Simulation summary

According to r²SCAN+SOC, Zn₃Pd in No. 139 has an electronic density of states near the Fermi level (within about 0.2 eV) of 0.202 states/eV per atom and an average Fermi velocity of 10.69 10⁵ m/s. At the HSE06 level, Au₃Ni in No. 123 ((001)-plane biaxial strain: -4.5%) shows an electronic density of states near the Fermi level (within about 0.2 eV) of 0.398 states/eV per atom, an average Fermi velocity of 6.743 10⁵ m/s, a strain energy Es of 14.16 meV per atom and an avg. in-plane stress (+ = tension) of -3.755 GPa. According to r2SCAN, Mo₃NbHf₂ in No. 166 has an electronic density of states near the Fermi level (within about 0.2 eV) of 0.554 states/eV per atom, an isotropically averaged Drude plasma energy of 4.764 eV, an intraband plasma energy for polarisation parallel to the basal plane of 4.893 eV, a Drude ħω_p (c-axis component) of 4.496 eV, a direction-averaged resistivity scaling figure of merit (ρ0λ) of 12.91 10⁻¹⁶ Ω m² and a ρλ perpendicular to the c-axis of 12.31 10⁻¹⁶ Ω m². At the r2SCAN level, InCuAg₄ in No. 156 shows an electronic density of states near the Fermi level (within about 0.2 eV) of 0.261 states/eV per atom, an isotropically averaged Drude plasma energy of 7.406 eV, an intraband plasma energy for polarisation parallel to the basal plane of 7.308 eV, a Drude ħω_p (c-axis component) of 7.598 eV, a direction-averaged resistivity scaling figure of merit (ρ0λ) of 11.05 10⁻¹⁶ Ω m² and a ρλ perpendicular to the c-axis of 10.68 10⁻¹⁶ Ω m². According to SOGGA, NbGe₂ in No. 70 has an electronic density of states near the Fermi level (within about 0.2 eV) of 0.445 states/eV per atom. At the LDA level, Pb₃Te₄ in No. 166 shows an electronic density of states near the Fermi level (within about 0.2 eV) of 0.669 states/eV per atom. According to HSE06, Ba2IrCu in R3m (+1.5% biaxial strain in the (0001) plane) has an electronic density of states near the Fermi level (within about 0.2 eV) of 0.342 states/eV per atom, an average Fermi velocity of 3.130 10⁵ m/s, a strain energy Es of 4.482 meV per atom and an avg. in-plane stress (+ = tension) of 1.301 GPa. At the r2SCAN level, PtCu in No. 129 shows an electronic density of states near the Fermi level (within about 0.2 eV) of 0.717 states/eV per atom and an average Fermi velocity of 4.778 10⁵ m/s. At the WC level, hexagonal Ni₃N ((10-10)-plane biaxial strain: +2.4%) shows an electronic density of states near the Fermi level (within about 0.2 eV) of 0.628 states/eV per atom. According to HSE06, SnCd₂Mg in No. 123 has an electronic density of states near the Fermi level (within about 0.2 eV) of 0.332 states/eV per atom. At the r²SCAN+SOC level, BaCuSn3 in I4mm (-1% biaxial strain in the (100) plane) shows an electronic density of states near the Fermi level (within about 0.2 eV) of 0.244 states/eV per atom. According to HSE06, AlB2-type ZrB₂ in No. 191 ((10-10)-plane biaxial strain: +0.5%) has an electronic density of states near the Fermi level (within about 0.2 eV) of 0.082 states/eV per atom, a strain energy Es of 1.004 meV per atom and an avg. in-plane stress (+ = tension) of 3.123 GPa.